CaBi4S7 in Cm, (001) surface, another cut; r2SCAN+rVV10; surface energy γ 0.33 J/m2
(11$\bar{2}$0) wurtzite beryllium oxide surface; r²SCAN; surface energy γ 1.62 J/m2
(310) Lu$_{3}$Au$_{3}$Bi$_{4}$ surface in I$\bar{4}$3d, cubic; r²SCAN (remark: perhaps lowered by a distortion); surface energy γ 0.74 J/m2
(0001) 9R lithium surface; r²SCAN; surface energy γ 0.50 J/m2
CsTaB2O6 in Pmn21, (010) surface; r²SCAN; surface energy γ 0.45 J/m2
(13$\bar{1}$) Mo$_{3}$Al$_{2}$Si$_{4}$ surface in C2, monoclinic; r²SCAN; surface energy γ 2.15 J/m2
(210) MgRu$_{2}$Sb surface in Fm$\bar{3}$m, cubic; r²SCAN; surface energy γ 1.93 J/m2
(101) CsPO$_{2}$N$_{2}$H$_{4}$ surface in P4$_{3}$2$_{1}$2, tetragonal; r²SCAN; surface energy γ 0.21 J/m2
(100) indium sulfide iodide surface in P2$_{1}$/c, monoclinic; r²SCAN; surface energy γ 0.03 J/m2
Fe5Co4 in I4/mmm, (109) surface; r²SCAN; surface energy γ 2.67 J/m2
(011) Au$_{8}$SnS$_{6}$ surface in Pna2$_{1}$, orthorhombic; r²SCAN (remark: may be polar); surface energy γ 0.30 J/m2
KSrNb2O6 in P4/mmm, (001) surface; r²SCAN; surface energy γ 0.97 J/m2
(110) ordered Mg$_{0.5}$Hg$_{0.25}$Cd$_{0.25}$S surface in I$\bar{4}$2m, tetragonal; r2SCAN+rVV10; surface energy γ 0.62 J/m2
(121) BaMg$_{5}$Au$_{2}$ surface in Immm, orthorhombic; r²SCAN; surface energy γ 0.73 J/m2
(101) ordered Mg$_{0.5}$Cd$_{0.5}$Te$_{0.75}$Se$_{0.25}$ surface in C2, monoclinic; r2SCAN+rVV10; surface energy γ 0.44 J/m2
(011) InTe$_{2}$ surface in Cmcm, orthorhombic; r²SCAN; surface energy γ 0.25 J/m2
(110) MnPd$_{3}$Ge$_{2}$ surface in Pnma, orthorhombic; r²SCAN; surface energy γ 1.23 J/m2
(20$\bar{2}$1) MoNiP surface in P$\bar{6}$2m, hexagonal, non-spin-polarized; r²SCAN; surface energy γ 2.12 J/m2
YSb3Te6 in R3m, (11-20) surface; r2SCAN+rVV10; surface energy γ 0.60 J/m2
(001) YNiC surface in P4$_{2}$/mmc, tetragonal, non-spin-polarized; r²SCAN; surface energy γ 2.12 J/m2
(210) ordered Mg$_{0.25}$Cd$_{0.75}$Se surface in P$\bar{4}$3m, cubic; r²SCAN; surface energy γ 0.49 J/m2
(001) β-germanium diselenide surface; r2SCAN+rVV10; surface energy γ 0.11 J/m2
(120) Nd$_{11}$Au$_{4}$In$_{9}$ surface in Cmmm, orthorhombic; r²SCAN; surface energy γ 1.02 J/m2
Mg2ZrIn3 in P4/mmm, (001) surface; r²SCAN; surface energy γ 0.73 J/m2